Simulation summary

GaBP$_2$ (Cmmm) | r2SCAN | mean bond length at the B site for 4-fold coordination 2.017 angstrom